Simulation summary

## acetylacetone (enol) adsorbed on α-cristobalite SiO2(101) with 2.4 OSiMe3 and 2.4 OH per nm², coverage 0.61 per nm², intact
RPA@PBEsol//r2SCAN+rVV10 results
remark: not checked against measurements; distant slab atoms move, so it may depend on the cell's size; one of several forms of this termination; at best metastable, as a reacted form is lower in r2SCAN+rVV10
electronic adsorption energy ΔE_ads, exothermic negative: -0.55 eV